Simulation summary

Task: estimate the r²SCAN+rVV10 result for a Si atom (in Cl4H2NSi2; bonded to N, Cl and Si, and to O of the surface) of the adsorbed product of the step O-Si(SiCl3)Cl2* + NH3 → O-Si(SiCl3)Cl(NH2)* + HCl (earlier: Si2Cl6 binds at O-H and loses Cl as HCl; SiCl3 = trichlorosilyl) on α-cristobalite SiO<sub>2</sub>(101) surface with 4.9 single silanol groups per nm² (θ = 0.61 nm⁻²) (remark: the product may have lower forms).
Answer: bond length Si-N 1.72 Å, bond length Si-Cl 2.05 Å, bond length Si-Si 2.35 Å, bond length Si-O (to the surface) 1.60 Å and height above the adsorbate-free surface's top heavy atom 1.5 Å

Task: estimate the r²SCAN+rVV10 result for a Si atom (bonded to N and 3 C) of intact adsorbed SiMe3(NMe2) on bare monoclinic HfO2(-111) (coverage 0.76 per nm²).
Answer: bond length Si-N 1.82 Å, shortest bond length Si-C 1.86 Å, longest bond length Si-C 1.88 Å and height above the adsorbate-free surface's top heavy atom 2.6 Å

Task: estimate the r2SCAN result for a Si interstitial in beta-Si<sub>3</sub>N<sub>4</sub> (Cs-symmetric defect, net charge +3) (remark: further local modes may be missing).
Answer: bond length Si-N (the shortest at the defect) 1.743 Å and net spin moment 1 μB

Task: estimate the r²SCAN+rVV10 result for a Si atom (bonded to N and 3 C; one of 2 alike) of intact adsorbed SiMe3(NHSiMe3) on clean surface of InGaZnO<sub>4</sub> in the amorphous phase (θ = 0.86 nm⁻²) (remark: one small patch, and a learned potential made the glass; a bond of the surface opens).
Answer: bond length Si-N 1.84 Å, shortest bond length Si-C 1.85 Å, longest bond length Si-C 1.86 Å and height above the adsorbate-free surface's top heavy atom 0.6 Å

Q: What does r²SCAN+rVV10 give for a Si atom (bonded to N and 3 C; one of 2 alike) of intact adsorbed SiMe3(NHSiMe3) on pristine Rh(111) (θ = 1.01 nm⁻²) (remark: at best metastable, as a reacted form is lower)?
A: The bond length Si-N is 1.74 Å, the bond length Si-C is 1.87 Å and the height above the adsorbate-free surface's top heavy atom is 4.0 Å.

Q: What does r²SCAN+rVV10 give for a Si atom (in C4H12NSi; bonded to N and 2 C, and to 2 Mo of the surface) of reacted SiMe3(NMe2) (split into C4H12NSi (on Mo) and CH3 (on Mo)) on bare Mo(110) (coverage 0.89 per nm²) (remark: other products may be lower)?
A: The bond length Si-N is 1.84 Å, the shortest bond length Si-C is 1.90 Å, the longest bond length Si-C is 1.91 Å, the shortest bond length Si-Mo (to the surface) is 2.69 Å, the longest bond length Si-Mo (to the surface) is 2.77 Å and the height above the adsorbate-free surface's top heavy atom is 2.2 Å.

Q: What does HSE06 give for substitutional Si neighboring substitutional N in alpha-Ge (expt. lattice, q = 0, sym. Cs)?
A: The bond length Si-N (at the defect, 64-site cell, one k-point) is 1.798 Å.

Task: estimate the r²SCAN+rVV10 result for a Si atom (bonded to N and 3 C) of intact adsorbed SiMe3(NMe2) on bare Cu(111) (coverage 1.14 per nm²).
Answer: bond length Si-N 1.80 Å, shortest bond length Si-C 1.86 Å, longest bond length Si-C 1.88 Å and height above the adsorbate-free surface's top heavy atom 3.5 Å